r2SCAN run on Al₆Mg₉Na₈SiP₁₆ (space group P1) finished: mean atomic volume = 20.8 Å³/atom
r2SCAN run on ZrCa₂O₄ (space group Pbam), (111)-oriented surface finished: surface formation energy = 1.17 J/m2
r2SCAN run on W₃₀TaN₄₈ (space group P-31m) finished: E_f = -0.50 eV atom⁻¹
r2SCAN+rVV10 run on ordered Ga₀.₅Al₁.₅Te₃ (space group P2₁) finished: net spin moment = 0.00 Bohr magnetons per atom
r2SCAN run on ZnBaSi (space group P4/nmm) finished: density = 4.97 g/cm³, cohesive energy = 3.14 eV atom⁻¹, electronic density of states at the Fermi level N(EF) = 0.116 per eV per atom
r2SCAN run on Al₄Ga₃SbAs₄P₂ (space group Imm2) finished: computed electronic band gap = 0.86 eV
r2SCAN run on Ga2Zr7N7 (space group P4/nmm) finished: density = 6.95 g/cm³, E_compound − E_competing phases = 87 meV per atom, cohesive energy = 6.56 eV atom⁻¹, electronic density of states at the Fermi level N(EF) = 0.30 per eV per atom
r2SCAN run on MnP-type RhGe, (101)-oriented surface finished: workfunction = 4.85 eV
an estimate of Ce³⁺'s light (r2SCAN+U ΔSCF and a learned potential's force constants) run on BaCaW2O8 (space group C2/m) finished: estimated ΔE_Stokes(Ce³⁺) = 0.38 eV, estimated bandwidth of each component of the Ce³⁺ emission doublet at room temperature = 261 meV
r2SCAN run on NiCo₂Fe₂Ti (space group P4/nmm), (201)-oriented surface finished: surface formation energy = 2.45 J/m2
r2SCAN run on TaMgLaSrO₆ (space group Pc) finished: mean atomic volume = 12.7 Å³/atom
HSE06 run on AuHoO₂ (space group P6₃/mmc) (remark: 4f levels left out) finished: computed electronic band gap = 3.60 eV
r2SCAN+rVV10 run on Cd₁₆Te (space group P3), ISPIN = 1 finished: mean atomic volume = 23.8 Å³/atom
r2SCAN run on ZnMgAgF₅ (space group C2/c) finished: net spin moment = 0.00 Bohr magnetons per atom
r2SCAN run on HfN (space group P6₃/mmc) finished: E_f = -1.92 eV atom⁻¹; vs experiment: HfN (Fm-3m): formation enthalpy -369.3 kJ/mol (298 K)
r2SCAN+rVV10 run on Zr₅Te₆ (space group P6₃/mmc) finished: mean atomic volume = 25.6 Å³/atom